[DFT-HSE06] corundum (alumina), F_O-Ge_Al: metastable transition level above valence band (-1/-2) = 7.20 eV, metastable transition level below conduction band (-1/-2) = 0.91 eV
[DFT-r2SCAN] La2Ir2O7 in Fd-3m, neutral La vacancy, La-rich: formation energy = 7.96 eV
[DFT-HSE06] indium gallium zinc oxide in Cmcm, (010) slab, top layer 2 O, then ZnGa, from the bulk band edges: ionization energy = 9.24 eV
[DFT-r2SCAN] Ca3IrIn3Sn2 in P-62m, (0001) surface, ending in Ca3Ir over In3Sn2 and, on the other side, ending in In3Sn2 over Ca3Ir: mean surface energy = 0.99 J/m², mean tensile surface stress averaged over directions = -0.3 N/m
[DFT-r2SCAN] Eu5Sn3H in I4/mcm, (101) surface, ending in half a plane of Eu over half a plane of SnH, half a plane of Eu, Sn and Eu: surface energy = 0.82 J/m²
[DFT-HSE06] GaLaTe₂ in P2₁/m, point defect O_Te, 2e Wyckoff site, (x, y, z) = (0.7, 0.25, 0.42) (remark: further charges may be stable): transition level above valence band (+2/0) = 0.05 eV, transition level below conduction band (+2/0) = 1.47 eV, transition level above valence band (0/-2) = 1.28 eV, transition level below conduction band (0/-2) = 0.24 eV
[r2SCAN+rVV10] DyTe₂Tl in R3̄m, (0001) slab, top layer half a layer of Tl, then Te: outer atoms move out from slab middle (Tl) = -0.38 Å
[DFT-r2SCAN] Ga₄LuNi in Cmcm, (010) slab, top layer half a layer of Ga, then Ga: tensile surface stress averaged over directions = 1.6 N/m
[DFT-r2SCAN] CaGa2O4 in P21/c, (001) surface, ending in 2 O over O, O, CaGa, CaGa, Ga, Ga, O, O, 2 O, 2 O, O, O, Ga, Ga, CaGa and Ga, from the bulk band edges: electron affinity = 3.42 eV
[DFT-r2SCAN] RuZn₃ in I4/mmm, (001) slab, top layer Zn, then Ru: work function = 4.45 eV
[r2SCAN+rVV10 with HSE06 band edges] AgInMg₂Se₄ in Cm, point defect Ni_Mg, 2a site (0.23, 0, 0.58), most favorable growth conditions for the defect (remark: further charges may be stable): formation energy with Fermi level at valence band top (charge 0) = 0.61 eV, formation energy with Fermi level at valence band top (charge -1) = 1.90 eV
[DFT-r2SCAN] Ba3GeO5 in I4/mcm, (100) surface, ending in Ba over 2 O: outer atoms move out from slab middle (Ba) = -0.35 Å
[r2SCAN+U+rVV10] Cl₆MnV₂ in C2/m: calculated band gap = 2.87 eV
[DFT-r2SCAN] bismuth scandate in R3c, (112̄0) slab, top layer O, then O and O: outer atoms move out from slab middle (O) = -0.50 Å
[DFT-r2SCAN] Ca₉Ge₃N₂ in P3̄m1, (101̄1) slab, top layer Ca₆N₂, then Ca₃Ge₃: work function = 2.79 eV
[DFT-HSE06] AlLu₃O₆ in Cmc2₁, point defect V_O, 8b (0.16, 0.02, 0.27) (remark: further charges may be stable): transition level above valence band (+2/+1) = 3.34 eV, transition level below conduction band (+2/+1) = 2.45 eV, transition level above valence band (+1/0) = 4.17 eV, transition level below conduction band (+1/0) = 1.62 eV
[DFT-r2SCAN] MnSi₂Zr in Pbam, neutral point defect V_Mn, Mn-rich chemical potentials, position 8i, (x, y, z) = (0.09, 0.75, 0.25): unrelaxed formation energy = 2.26 eV, change of net moment = 2.1 μB
[r2SCAN+U] ZnMnSiO4 in Cmcm, (001) surface, ending in half a plane of Mn over O: moment within spheres of topmost atoms (Mn) = 3.94 μB
[r2SCAN+rVV10 with HSE06 band edges] TlSbP2S6 in P21, S vacancy, site 2a at 0.09 0.7 0.23: zero phonon line (electron capture at charge +1) = 1.98 eV, relaxation energy (electron capture at charge +1) = 0.78 eV, mean phonon energy (electron capture at charge +1) = 38 meV, lower bound on the Huang Rhys factor (electron capture at charge +1) = 20.6, classical barrier to nonradiative capture (electron capture at charge +1) = 0.46 eV, emission peak if radiative (electron capture at charge +1) = 1.20 eV
[DFT-r2SCAN] Au4Ga3 in I4/mmm, (001) surface, ending in Ga over Au: tensile surface stress averaged over directions = 2.9 N/m
[DFT-HSE06] Ga2GeSe in I-42d, Ge on Ga's site: transition level above valence band (+1/0) = 1.20 eV, transition level below conduction band (+1/0) = 0.00 eV
[r2SCAN+U] O₈V₃Zn in Iba2, neutral point defect v_Zn, at the Zn-rich extreme: formation energy = 3.79 eV
[DFT-r2SCAN] monoclinic ZrO2 in P21/c, C on O's site next to Ga on Zr's site: transition level above valence band (+3/+2) = 2.30 eV, transition level above valence band (+2/+1) = 2.44 eV, transition level above valence band (+1/-3) = 2.68 eV
[r2SCAN+rVV10] AgInSeTe in Cc, (110) slab, top layer Te, then In, from the bulk band edges: electron affinity = 4.91 eV